Calculated properties

Cs2BeS2 in Ibam was studied in DFT-r2SCAN, where its crystallographic density Dx equals 3.79 g/cm3, its decomposition energy (negative if stable) equals 48 meV/atom and its cohesive energy equals 3.51 eV/atom.
Within DFT-HSE06, Nd2O2Te in No. 139 (remark: 4f levels left out) is found to have a calculated min. direct gap of 2.99 eV.
Within DFT-PBE, CsBaInSe3 in No. 63 is found to have a formation enthalpy of -1.3 eV/atom.
Co(OH)2 in Fdd2 was studied in DFT-r2SCAN, where its largest local moment equals 2.41 Bohr magnetons, its Js equals 0.00 T and its energy by which FM order is favored over the best competing order equals -53 meV per magnetic atom.
Within DFT-r2SCAN, YScF6 in P-1 is found to have a volume of 12 Å³/atom.
double perovskite La2FeIrO6 was studied in DFT-r2SCAN, where its volume equals 12 Å³/atom.
Within r²SCAN+rVV10, KCoO2 in No. 63 is found to have a bulk modulus B0 of 44 GPa.
NpSe2 in Cmcm was studied in r²SCAN+rVV10, where its largest local moment equals 3.56 Bohr magnetons and its absolute value of the spin polarization at EF equals 90 %.
Within DFT-r2SCAN, ThPa4P5 in I4/m is found to have a volume of 23 Å³/atom.
Within DFT-r2SCAN, Zr2Tl in I4/mcm is found to have a modulus of rigidity (G) of 45 GPa and a Young's modulus of 118 GPa.
Within DFT-HSE06, PtTeS in No. 194 is found to have a calculated band gap of 0.8 eV.
Within r²SCAN+U, Ni3F10 in No. 2 is found to have a crystallographic density Dx of 4.05 g/cm3, a decomposition energy (negative if stable) of 49 meV/atom and an electronic DOS g(EF) of 0.23 per eV per atom.
LiAsSe2 in Cc was studied in DFT-r2SCAN, where its formation enthalpy equals -0.6 eV/atom.
Within r²SCAN+U, CrVMo2O6 in R-3 is found to have a volume of 11 Å³/atom.
Within DFT-r2SCAN, CuBe2AlSe4 in No. 82 is found to have a formation enthalpy of -0.8 eV/atom.
Within DFT-r2SCAN, Ti3Ga in Pm-3m is found to have a magnetization M of 0.0 μ_B/atom.
Within HSEsol, CsK2Sb in No. 225 is found to have a volume of 39 Å³/atom.
Within r²SCAN+rVV10, AgFeCl5 in No. 2 is found to have a largest local moment of 3.71 Bohr magnetons, a Js of 0.00 T and an energy by which FM order is favored over the best competing order of -13 meV per magnetic atom.
K2AgAs in No. 63 was studied in r²SCAN+rVV10, where its bulk modulus B0 equals 25 GPa.
Within DFT-r2SCAN, BaLu2Si2 in P-3m1 is found to have a crystallographic density Dx of 5.67 g/cm3, a decomposition energy (negative if stable) of 188 meV/atom and a cohesive energy of 4.51 eV/atom.
Cs2Zn3N2S in P-1 was studied in DFT-r2SCAN, where its formation enthalpy equals -0.4 eV/atom.
Within r²SCAN+U, RbV3O6 in No. 12 (remark: the magnetic order is undecided) is found to have a largest local moment of 1.39 Bohr magnetons, a Js of 0.31 T and an energy by which FM order is favored over the best competing order of 0.0 meV per magnetic atom.
NaLuO2 in I41/amd was studied in DFT-HSE06, where its calculated min. direct gap equals 5.83 eV.
CsMnFeTe3 in No. 25 was studied in DFT-r2SCAN, where its volume equals 35 Å³/atom.